With PET-OMAD-S (machine-learned potential), we obtain for InLuY2Mg2 [P-3m1] (-0.75% (0001) biaxial strain) an energy relative to the unstrained cell of 1.136 meV/atom and a mean in-plane stress, positive in tension of -0.965 GPa. With HSE06, we obtain for zinc hexafluorotitanate [P-1] a theoretical band gap of 6.67 eV. Calculations on V3WZr2 [R-3m] with rev-vdW-DF2 yield a volume of 16.8 Å³ per atom. Calculations on ZnCoBa2N [P4/mmm] with r2SCAN yield a density of states within about 0.2 eV of the Fermi level of 0.528 states/eV per atom, a shear modulus (Hill average) of 29.32 GPa, a Young's modulus (Hill average) of 75.20 GPa, an elastic constant C11 of 97.07 GPa, an elastic constant C12 of 23.05 GPa and an elastic constant C13 of 20.35 GPa. With r2SCAN, we obtain for Al2Sr3As4 [C2/c] (-0.75% (100) biaxial strain) (remark: without LO-TO splitting) a highest zone-center phonon of 351 cm⁻¹. With DD-r2SCANH, we obtain for RbGaBr3 [C2/m] a theoretical smallest direct gap of 5.741 eV. Calculations on PbSnCd2Ge2P2As2 [P1] (-1.6% (100) biaxial strain) with r2SCAN (remark: without LO-TO splitting) yield a highest zone-center phonon of 320 cm⁻¹. Calculations on Al2TeSe4 [I4/m] with mBJ yield an electron effective mass of 0.82 electron masses. Calculations on Sr2SiF8 [C2/m] (+3% uniaxial strain parallel to [001]) with LDA yield a theoretical band gap of 6.59 eV. Calculations on CuAg2GeS4 [I-4] with HSE06 (remark: without LO-TO splitting) yield a highest zone-center phonon of 373 cm⁻¹. Calculations on PbN3Cl [P21/m] (+0.8% uniaxial strain parallel to [001]) with r2SCAN yield a lattice constant a of 5.413 Å, a lattice constant b of 4.229 Å, a lattice constant c of 7.659 Å, a density of 5.490 g/cm³, a mean distance to the nearest neighbour of 1.842 Å and a shortest distance from Cl to its first shell of neighbours of 2.949 Å. With r2SCAN, we obtain for NaRbS [F-43m] (remark: doubtful) a hole mass (harmonic mean over directions) of 2.732 m_e.